Computed values

With optB86b-vdW, we obtain for single-layer H-WTe₂ atop a polar single layer of α-In₂Se₃-structured Ga₂S₃ (1×1 on 1×1 cells, the polar layer strained to fit, as the polar layer's dipole switches from away from H-WTe2 to toward it) (remark: not checked against measurements; rough, as the gap is nearly or fully closed) a change in the electrostatic potential step (vacuum above minus below) of 2.684 V, a change in the valence band offset (H-WTe2's edge minus the polar layer's) of -1.235 eV, a change in the conduction band offset (H-WTe2's edge minus the polar layer's) of -1.135 eV and a change in the mean electrostatic potential at H-WTe2's atoms relative to the polar layer's of 1.216 V.